Calculated properties

| Formula | Symmetry | System | Functional | Result |
|---|---|---|---|---|
| intermetallic Au$_{5}$In | P$\bar{6}$2m | - | SevenNet-l3i5 (machine-learned potential) | formation enthalpy -0.09 eV atom⁻¹ |
| intermetallic MnGa$_{2}$ | I4/mmm | - | WC | mean density of states in a window of roughly ±0.2 eV centred on E$_{F}$ 0.470 states/eV per atom; average v$_{F}$ 2.916 10⁵ m/s; spin polarization ratio near the Fermi energy -79.47 %; max. atomic spin moment m$_{s}$ 0.991 μ_B |
| ZrGe$_{5}$As$_{8}$ | I$\bar{4}$ | - | PET-MAD-S 1.6 (machine-learned potential) | lowest zone-centre optic mode frequency (negative when imaginary) -42.00 cm^-1 |
| CO2 | Pa-3 | - | rev-vdW-DF2 | computed lowest direct band-gap energy E$_{dir}$ 6.625 eV |
| B$_{2}$ClBr$_{5}$ | Pm | under 4 GPa | DFT (LDA) | computed band gap E$_{g}$ 3.11 eV |
| Pb$_{3}$ZnTe$_{4}$ (lead zinc telluride) | P$\bar{4}$3m | - | GFN1-xTB (tight binding) | volume 40.1 Å3/atom |
| Si$_{20}$H$_{46}$N$_{2}$O$_{2}$Zn$_{2}$ | P$\bar{1}$ | - | r²SCAN+D3(BJ) | electron effective mass 1.40 m_e |
| intermetallic RuCu$_{3}$Al$_{5}$ | I$\bar{4}$m2 | uniaxially strained by -2.4% along [100] | DFT-PBEsol | volume 15.3 Å3/atom |